{"formula": "strontium nickelate (SrNiO3)", "sg": "Pnma", "case": "(0 1 2) facet, no spin", "xc": "r2SCAN", "surface energy [J/m2]": 1.36}
{"formula": "ZnBeTe2", "sg": "Pna21", "case": "(120) surface", "xc": "r2SCAN+rVV10", "surface energy [J/m2]": 0.45}
{"formula": "CaSnTe2", "sg": "Fd-3m", "case": "(1 1 0) facet", "xc": "r2SCAN+rVV10", "surface energy [J/m2]": 0.51}
{"formula": "Li4Mg3Zn9In4S20", "sg": "P1", "case": "(10-1) surface", "xc": "r2SCAN+rVV10", "remark": "may be polar", "surface energy [J/m2]": 0.81}